When the S_{Se} defect in YSeO3F (space group P2_1/c, no. 14) (site fraction 1/4) is calculated with DFT (r2SCAN), the substitution energy E_sub is -1.0 eV. We ran TASK on Y2Mn2Ga2B (space group C2/m, no. 12) and found that its N(E) within ~0.4 eV of EF is 0.553 states/eV per atom. We ran DFT (r2SCAN) on the (110) facet of HfTa3WC5 (space group I4mm, no. 107) (d_slab = 6.7 Å) and found that its N(E) within ~0.2 eV of EF is 0.332 states/eV per atom. We ran DFT-PBEsol on the Fe_{Mo} defect in VMoO5 (space group P4/n, no. 85) (site fraction 1/4) and found that its unit-cell parameter a is 6.592 Å, its length of lattice vector c is 4.378 Å, its average distance from the dopant site to its 4 nearest neighbors is 1.837 Å and its atomic volume change ΔΩ/Ω0 is -0.804 %. When the Zn_{Te}⁰ defect in ordered ZnSe0.75Te0.25 (space group Amm2, no. 38) (periodic cell with 32 atoms) is calculated with DFT (r2SCAN), the mean outward displacement of first-shell atoms from the defect site is -0.072 Å and the maximum host-atom displacement is 0.106 Å. When NaLiCa2Tl2Sn2 (space group P-4m2, no. 115) is calculated with optB88-vdW (remark: doubtful: it includes the strain energy of another functional's geometry), the mixing energy relative to NaCaTlSn and LiCaTlSn in the F-43m structure is 1.472 meV atom⁻¹. When KGaPo2 (space group I4/mcm, no. 140) is calculated with HSE12, the theoretical band gap Eg is 1.2 eV. We ran DFT (LDA) on the N_{i}⁰ defect in NbIrCo4 (space group F-43m, no. 216) (periodic cell with 24 atoms) and found that its N(E) within ~0.4 eV of EF is 1.521 states/eV per atom, its spin polarisation of the electronic states near the Fermi level is -31.65 %, its net spin magnetic moment per cell is 13.6 μ_B and its largest local magnetic moment (spin contribution) is 1.038 μ_B. When the (10-10) facet of Y4PdZn2Al (space group R-3m, no. 166) (d_slab = 4.3 Å) is calculated with hybrid DFT (HSE06) (remark: doubtful: it includes the strain energy of another functional's geometry), the surface energy γ is 1.2 J m⁻². We ran DFT-PBEsol on CeMnFeGe2 (space group I-4m2) (remark: doubtful) and found that its N(E) within ~0.4 eV of EF is 2.055 states/eV per atom and its spin polarisation of the electronic states near the Fermi level is 5.13 %. When the (010) facet of Cu2SnTe3 (space group Imm2, no. 44) (d_slab = 19.3 Å) is calculated with DFT (r2SCAN), the electron work function is 4.6 eV. When the Pb_{Bi} defect in Ti6PdBi (space group Pm-3, no. 200) (site fraction 1/4) is calculated with SCAN+rVV10, the N(E) within ~0.4 eV of EF is 1.021 states/eV per atom. We ran DFT (r2SCAN) on the Na_{Ta} defect in rock-salt TaC (site fraction 1/27) (remark: doubtful) and found that its substitution energy E_sub is 2.7 eV. We ran DFT (r2SCAN) on the Ga_{Rh}⁰ defect (5-fold site) in Y2Rh3GaGe4 (space group P-4m2, no. 115) (30-atom supercell, referenced to the pure elements) and found that its energy of formation is 1.0 eV. When the (010) facet of InGaAl2P2Sb2 (space group Cm, no. 8) (d_slab = 8.3 Å) is calculated with HSE06@PBE, the ionization energy is 5.0 eV. We ran DFT-PBEsol on the (110) facet of Sc4Te4Se (space group C2/m, no. 12) (d_slab = 15.1 Å) and found that its surface energy γ is 1.0 J m⁻².